[DFT (r2SCAN)] Cd2OSe in Pnma: Im ε_inter at ħω = 0.5 eV = 1.2, Im ε_inter at ħω = 0.75 eV = 1.1, Im ε_inter at ħω = 1 eV = 1.5, Im ε_inter at ħω = 1.25 eV = 1.7, Im ε_inter at ħω = 1.5 eV = 1.8, Im ε_inter at ħω = 2 eV = 1.9
[r2SCAN+rVV10] SnBi in Fmmm: volume-normalised absorption cross-section of a small spherical particle in water over 400–700 nm = 9.5 μm²/μm³, volume-normalised absorption cross-section of a small spherical particle in water over 700–1350 nm = 1.7 μm²/μm³
[DFT (r2SCAN)] AuAg2PdMg4 in R-3m (remark: metallic, and in good metals electrons carry most of the heat): B/G ratio = 2.38, longitudinal speed of sound = 4.20 km/s, transverse speed of sound = 2.18 km/s, average elastic wave velocity v_m = 2.44 km/s, Debye temperature θ_D = 281 K, minimum lattice thermal conductivity = 0.71 W/m·K
[DFT (r2SCAN)] Sm2Ru5Ga9 in I4/mmm: distance between the nearest ruthenium and gallium atoms = 2.42 Å, distance between the nearest samarium and gallium atoms = 3.00 Å
[r2SCAN + SOC] L21 AlNbCo2: spin magnetisation = 0.45 T; vs lab value: saturation moment per atom = 0.338 μB (L2_1)
[DFT (r2SCAN)] NiMg2Si2 in C2/m: bulk modulus = 96 GPa
[r2SCAN+U] Ti4Am3YO12 in P1: n(Ti 3d) per atom summed over filled states = 2.0, barycentre of the filled part of the Ti 3d band referenced to the Fermi energy = -5.12 eV, n(O 2p) per atom summed over filled states = 4.9, barycentre of the filled part of the O 2p band referenced to the Fermi energy = -5.50 eV
[r2SCAN+rVV10] PdH2I8 in P-1: mean Bader atomic volume of palladium = 20.9 Å3, mean Bader atomic volume of hydrogen = 6.4 Å3, mean Bader atomic volume of iodine = 43.2 Å3
[r2SCAN+rVV10] barium hydride iodide (BaHI) in P4/nmm: bulk modulus = 30 GPa
[DFT (r2SCAN)] Sn4Ni in Fddd: real part of the dielectric function at 633 nm = -7.7, dielectric loss factor ε″ at 633 nm wavelength = 35
[r2SCAN+rVV10 shifted to the HSE06 gap] Cd4MgSe5 in R3m: ordinary refractive index at 589 nm = 2.65, refractive index along the c axis at 589 nm = 2.66
[DFT (r2SCAN)] CoMn3 in P-1: n(Mn 3d) per atom summed over filled states = 5.6, barycentre of the filled part of the Mn 3d band referenced to the Fermi energy = -3.37 eV, n(Co 3d) per atom summed over filled states = 7.8, barycentre of the filled part of the Co 3d band referenced to the Fermi energy = -2.36 eV